Calculated properties

Q: What does PW6B95-D3(BJ)//ωB97X-D3(BJ) give for the prereactive complex in the gas-phase abstraction reaction of RuCl2(CO)3 with CH3 forming RuCl(CO)3 and CH3Cl (doublet) (remark: not checked against measurements)?
A: The enthalpy at 298 K relative to the separated reactants is -75.0 kJ/mol.

Task: estimate the HSE06 on r2SCAN geometries result for Hf on Si's site at the 90° Shockley partial in Si [Fd-3m] (Burgers vector 1/6⟨112⟩, line along ⟨110⟩, glide plane (111), core structure: glide set, with the double-period reconstruction, one defect per 15.4 Å of line) (remark: the same calculation in r2SCAN missed its lab check).
Answer: binding energy to the dislocation (positive if they attract, charge 0) 1.19 eV

Q: What does a mean-field microkinetic model on r2SCAN+rVV10//rev-vdW-DF2 (worse than guessing on published processes) give for thermal ALD of RuAl on Al/Ru-terminated RuAl(110) from Ru(Me-amd)2(CO)2, then AlH3(N(CH3)3) (doses: 10 Pa for 2 s then 100 Pa for 10 s, with 5 s purges, Me-amd: N,N'-dimethylacetamidinate) (remark: this model missed its lab check; the precursor already loosens a ligand as it lands; the model has no sink for the precursor's carbon, so any that stays limits growth; the slab's lower magnetic state isn't used; the cycles deposit an excess of the co-reactant's metal, off the film's composition, with solid C favoured; the co-reactant alone keeps depositing its own metal)?
A: The net Al growth per cycle (300 °C) is 1.2e+07 atoms/nm², the net Ru growth per cycle (300 °C) is 2.3 atoms/nm², the net Al growth per cycle (400 °C) is 1.1e+07 atoms/nm² and the net Ru growth per cycle (400 °C) is 2.0 atoms/nm².

Q: What does hybrid DFT (HSE06) give for near-interface P_Si in the Si4O5N2/Si(001) system (1.6 Å into the amorphous Si4O5N2 from interface 2, at a site bonded to 1 N + 3 O) (remark: one site in one model; includes a wider rearrangement of the stack; this method missed its lab check)?
A: The effective correlation energy U (charge 0) is -0.10 eV.

Q: What does r2SCAN ΔSCF on r2SCAN+rVV10 geometries give for a surface Co atom (bonded to 9 Co, and to C of the adsorbate; 0.4 Å above the adsorbate-free surface's top heavy atom) beside intact adsorbed 1,3-dimethylimidazol-2-ylidene on bare Co(0001) (coverage 1.19 per nm²) (remark: its lab check passed, but had no case like this; its calibration, in a metal, may not carry over; about the mean of a spin-split line)?
A: The core-level Co 2p3/2 binding energy (from the Fermi level, calibrated to one measured line) is 778.41 eV.

Task: estimate the hybrid DFT (HSE06) result for an O vacancy holding one H in amorphous In-Si oxide (In:Si = 5:1) (remark: a learned potential made the glass; not checked against measurements; the RPA puts such levels lower in energy; some of its traps are shallow in r2SCAN, and may ionise in a larger cell; leaves out sites that trap nothing; at some sites another trap is over 1 eV lower).
Answer: standard deviation over sites of the transition level (+1/-1) 0.34 eV and standard deviation over sites of the transition level (+1/-1, after any downhill hop at each charge) 0.33 eV

Q: What does a mean-field microkinetic model on r2SCAN+rVV10//rev-vdW-DF2 (worse than guessing on published processes) give for Ir growth on Ir(111) by thermal ALD with successive exposures to Ir(hexafluoroacetylacetonate)(CO)2, O2 and CH3OH (doses: 10 Pa for 2 s then 100 Pa for 10 s then 100 Pa for 10 s, with 5 s purges, hfac: hexafluoroacetylacetonate) (remark: this model missed its lab check; the model has no sink for the precursor's carbon, so any that stays limits growth; no sign that the precursor is stable)?
A: The highest temperature of the ALD window (scanned from 50 to 400 °C) is 400 °C.

Q: What does G0W0@ωB97X-D3(BJ)//ωB97X-D3(BJ) give for gaseous PtCl(CO) (name: carbonylchloroplatinum) (remark: not checked against measurements)?
A: The binding energy of occupied level 7 (counted from the highest, with levels of like energy grouped) is 12.6 eV, the binding energy of occupied level 8 (counted from the highest, with levels of like energy grouped) is 17.1 eV, the binding energy of occupied level 9 (counted from the highest, with levels of like energy grouped) is 17.8 eV, the binding energy of occupied level 10 (counted from the highest, with levels of like energy grouped) is 20.3 eV, the binding energy of occupied level 11 (counted from the highest, with levels of like energy grouped) is 23.9 eV and the binding energy of occupied level 12 (counted from the highest, with levels of like energy grouped) is 36.1 eV.

Task: estimate the harmonic transition-state theory on rev-vdW-DF2 result for the transfer of one iodine atom from AlI3* to the surface, leaving AlI2*, on F-modified RhAl(110) (Al/Rh-terminated, 11.9 preadsorbed F/nm²) (1.01 nm² cell) (remark: this method missed its lab check on clean surfaces' barriers; the layer has a lower arrangement that the search missed; the saddle has no imaginary mode on a rigid slab; the surface itself rearranges; counts from the reactant's rearranged layer; may include a further rebuilding of the surface; any barrier to entering the layer is left out; may be too fast, as any rise to the separated fragments isn't counted).
Answer: log10 of the reaction probability per collision from the gas (300 °C, if the layer doesn't block it) 0.0

Q: What does RPBE//r2SCAN+rVV10 give for the reaction YH3* → Y vacancy + YH3(g) at a top Y atom (originally bonded to 3 O and 3 F) on fluorine-terminated bixbyite-type Y2O3(111) with a F surface density of 3.1 nm⁻² (1.94 nm² cell) (remark: not checked against measurements)?
A: The desorption energy of the etch product is 6.66 eV.

Q: What does DFT (r2SCAN) give for a Ga atom (bonded to 4 O at 1.81 to 1.89 Å) in amorphous GaZnO_x (Ga/Zn = 1/5) (defect-free, quenched sample 6) (remark: such values missed their lab check; a learned potential made the glass; the sign means little, as η is near 1)?
A: The quadrupole coupling C_Q of ⁷¹Ga is -12.0 MHz and the field-gradient asymmetry η is 0.94.

Q: What does hybrid DFT (HSE06) give for a defect pair of a substitutional iron impurity at the gallium site and a substitutional germanium impurity at the gallium site in gallium(III) nitride (charge +1, spin 5/2, about Cs symmetry)?
A: The net spin on all the Fe atoms is 4.14 electrons, the net spin on all the Ga atoms is 0.10 electrons, the net spin on all the Ge atoms is 0.01 electrons and the net spin on all the N atoms is 0.76 electrons.

Task: estimate the DFT (r2SCAN) result for a defect pair of a carbon vacancy and hydrogen in an interstitial position in 4H-silicon carbide (on the quasi-cubic site of C, net spin 1 μB at charge +2 and 0 μB at charge +1, in a metastable form at charge +2) (remark: one charge is never the lowest (negative U); such energies were too low in their lab check).
Answer: vertical emission energy if radiative (electron capture at charge +2) 1.48 eV and vertical photoionization energy (hole release from charge +2) 1.13 eV

Q: What does DD-PBE0 on HSE06 geometries give for Si on Ge's site next to a vacancy of O in rutile GeO2 [P42/mnm] (charge +1, spin 1/2, about C2v symmetry, nucleus: Si with 5 O at 1.67 to 1.76 Å, part of the defect, 3.76 Å from the atom with the most spin) (remark: this charge is never the stable one; the isotropic part lacks core polarization)?
A: The isotropic ²⁹Si hyperfine coupling a is -3.25 MHz and the axial ²⁹Si hyperfine coupling b (A∥ = a + 2b) is -1.02 MHz.

Task: estimate the DFT (r2SCAN) result for a substitutional gold impurity at the boron site in hexagonal titanium diboride [No. 191] (rich limits set by the pure elements or spontaneous vacancies, ignoring other compounds) (remark: not checked against measurements; may not be converged with the cell's size).
Answer: solution energy (Ti-rich, Au from bulk Au) 5.20 eV and solution energy (B-rich, Au from bulk Au) 6.88 eV

Task: estimate the LC-ωPBE-D3(BJ)/SMD//B3LYP-D4 result for the aqueous cleavage of the Si-N bond of Si(NH2)3-NH2 (a cluster model of silicon nitride) by H3PO4 (4 further explicit waters, etchant at 1 mol/L, associative path) (remark: this method missed its lab check; ωB97M-V's Si-N barriers are far below those from measured etch rates).
Answer: Gibbs energy barrier at 25 °C (largest rise from the reactants or any minimum reached first) 56.7 kJ/mol and log10 of the Eyring rate per bond in s⁻¹ (25 °C, 1 mol/L of etchant) 2.9